Calculations on a pair of substitutional Co and F atoms on the Cu sublattice of Cu (space group Fm-3m, No. 225) (108 sites, pair separation 4.05 Å, site-to-site distance 3.57 Å, zero shared host neighbours) with r²SCAN (remark: a lower filling of the d orbitals may be missing) yield a Co site moment, m(Co) of 1.86 μB and a F site moment, m(F) of 0.00 μB.